DFT results

Y2Ru2O7 pyrochlore by a search for hops corrected in HSE06 (with a learned potential, which alone relaxed some or all structures) => copper interstitial migration energy along the most favorable pathway (HSE06) 2.16 eV